r²SCAN+rVV10 with independent particles and HSE06's gap, at long wavelengths gives InGa2Se3 in Cm a zero-frequency birefringence at the independent-particle level of 0.008 and a zero-frequency IPA refractive index n(0) of 2.71.
r²SCAN+rVV10 with independent particles and HSE06's gap, at long wavelengths gives GaTeI in Pmn21 a zero-frequency birefringence at the independent-particle level of 0.062 and a zero-frequency IPA refractive index n(0) of 2.58.
r²SCAN with independent particles and HSE06's gap, at long wavelengths predicts that Sr2ZrTiO6 in P4/mmm has a zero-frequency birefringence at the independent-particle level of 0.014 and a zero-frequency IPA refractive index n(0) of 2.08.
r²SCAN+rVV10 with independent particles and HSE06's gap, at long wavelengths predicts that BaInGeH in P3m1 has a zero-frequency birefringence at the independent-particle level of 0.688 and a zero-frequency IPA refractive index n(0) of 3.75.
r²SCAN+rVV10 with independent particles and HSE06's gap, at long wavelengths predicts that Rb4Hg3Sn3F18 in P-3 has a zero-frequency birefringence at the independent-particle level of 0.309 and a zero-frequency IPA refractive index n(0) of 1.70.
r²SCAN+rVV10 with independent particles and HSE06's gap, at long wavelengths predicts that cotunnite-type SnCl2 in Pnma has a zero-frequency birefringence at the independent-particle level of 0.093 and a zero-frequency IPA refractive index n(0) of 2.20.
r²SCAN+rVV10 with independent particles and HSE06's gap, at long wavelengths gives W3P2Se6F6 in P321 a zero-frequency birefringence at the independent-particle level of 0.568 and a zero-frequency IPA refractive index n(0) of 2.61.
r²SCAN with independent particles and vdW-DF-cx's gap, at long wavelengths gives BaHgOTe in Cmc21 a zero-frequency birefringence at the independent-particle level of 0.763 and a zero-frequency IPA refractive index n(0) of 2.81.
r²SCAN+rVV10 with independent particles and HSE06's gap, at long wavelengths predicts that Cs3Sn2Br9 in P3m1 has a zero-frequency birefringence at the independent-particle level of 0.081 and a zero-frequency IPA refractive index n(0) of 2.28.
r²SCAN+rVV10 with independent particles and HSE06's gap, at long wavelengths predicts that Rb2Te2 in Pbam has a zero-frequency birefringence at the independent-particle level of 0.659 and a zero-frequency IPA refractive index n(0) of 2.38.
r²SCAN+rVV10 with independent particles and HSE06's gap, at long wavelengths gives RbBr2Cl in R3m a zero-frequency birefringence at the independent-particle level of 0.913 and a zero-frequency IPA refractive index n(0) of 2.00.
r²SCAN with independent particles and HSE06's gap, at long wavelengths predicts that perovskite CaTiO3 in Pnma has a zero-frequency birefringence at the independent-particle level of 0.004 and a zero-frequency IPA refractive index n(0) of 2.23. Experiment gives it a size of the birefringence of 0.002 (perovskite, orthorhombic, single crystal, at 589 nm) and a refractive index of 2.35 (at 589 nm).
r²SCAN with independent particles and HSE06's gap, at long wavelengths gives HfZrO2Se2 in R3 a zero-frequency birefringence at the independent-particle level of 0.000.
r²SCAN with independent particles and HSE06's gap, at long wavelengths gives Sn3O4 in Aea2 a zero-frequency birefringence at the independent-particle level of 0.066 and a zero-frequency IPA refractive index n(0) of 2.26.
r²SCAN with independent particles and r²SCAN's gap, at long wavelengths predicts that ZrOTe in P4/nmm has a zero-frequency birefringence at the independent-particle level of 0.651 and a zero-frequency IPA refractive index n(0) of 3.26.
r²SCAN with independent particles and HSE06's gap, at long wavelengths predicts that CsInF2 in C2/c has a zero-frequency birefringence at the independent-particle level of 0.134 and a zero-frequency IPA refractive index n(0) of 1.85.
r²SCAN+rVV10 with independent particles and r²SCAN+rVV10's gap, at long wavelengths predicts that Na5CaSnSb in R3m has a zero-frequency birefringence at the independent-particle level of 0.063 and a zero-frequency IPA refractive index n(0) of 3.43.
r²SCAN+rVV10 with independent particles and HSE06's gap, at long wavelengths predicts that NbI5Cl6 in P-1 has a zero-frequency birefringence at the independent-particle level of 1.036 and a zero-frequency IPA refractive index n(0) of 2.47.
r²SCAN with independent particles and HSE06's gap, at long wavelengths gives BaCu2O2 in I41/amd a zero-frequency birefringence at the independent-particle level of 0.025 and a zero-frequency IPA refractive index n(0) of 2.24.
r²SCAN with independent particles and HSE06's gap, at long wavelengths predicts that Ca3MgTiN4 in Pnna has a zero-frequency birefringence at the independent-particle level of 0.074 and a zero-frequency IPA refractive index n(0) of 2.29.
r²SCAN+rVV10 with independent particles and HSE06's gap, at long wavelengths predicts that Y6PtBr10 in P-1 has a zero-frequency birefringence at the independent-particle level of 0.140 and a zero-frequency IPA refractive index n(0) of 2.54.
r²SCAN with independent particles and HSE06's gap, at long wavelengths predicts that LiMg2TcN4 in Pnma has a zero-frequency birefringence at the independent-particle level of 0.044 and a zero-frequency IPA refractive index n(0) of 2.39.
r²SCAN with independent particles and HSE06's gap, at long wavelengths predicts that LiSr2ReO6 in R-3 has a zero-frequency birefringence at the independent-particle level of 0.005 and a zero-frequency IPA refractive index n(0) of 2.22.
r²SCAN+rVV10 with independent particles and HSE06's gap, at long wavelengths gives Sr2CuSbBr2 in R3m a zero-frequency birefringence at the independent-particle level of 0.392 and a zero-frequency IPA refractive index n(0) of 2.44.
r²SCAN with independent particles and HSE06's gap, at long wavelengths predicts that BaTeS3 in P21/m has a zero-frequency birefringence at the independent-particle level of 0.357 and a zero-frequency IPA refractive index n(0) of 2.37.
r²SCAN with independent particles and HSE06's gap, at long wavelengths predicts that BaSnF4 in P4/nmm has a zero-frequency birefringence at the independent-particle level of 0.064 and a zero-frequency IPA refractive index n(0) of 1.74.
r²SCAN with independent particles and HSE06's gap, at long wavelengths predicts that SrZn3ZrN4 in P42/m has a zero-frequency birefringence at the independent-particle level of 0.060 and a zero-frequency IPA refractive index n(0) of 2.49.
r²SCAN with independent particles and G0W0's gap, at long wavelengths predicts that SbPO4 in P21/m has a zero-frequency birefringence at the independent-particle level of 0.094 and a zero-frequency IPA refractive index n(0) of 1.76.
r²SCAN+rVV10 with independent particles and r²SCAN+rVV10's gap, at long wavelengths predicts that K4HgP2 in R-3m has a zero-frequency birefringence at the independent-particle level of 0.784 and a zero-frequency IPA refractive index n(0) of 2.37.
r²SCAN+rVV10 with independent particles and HSE06's gap, at long wavelengths gives BaSr2GeBr2 in P-3m1 a zero-frequency birefringence at the independent-particle level of 0.114 and a zero-frequency IPA refractive index n(0) of 2.94.
r²SCAN with independent particles and HSE06's gap, at long wavelengths gives SbOCl in P21/c a zero-frequency birefringence at the independent-particle level of 0.068 and a zero-frequency IPA refractive index n(0) of 2.02.
r²SCAN+rVV10 with independent particles and HSE06's gap, at long wavelengths gives SbPTe3 in R3m a zero-frequency birefringence at the independent-particle level of 1.075 and a zero-frequency IPA refractive index n(0) of 7.23.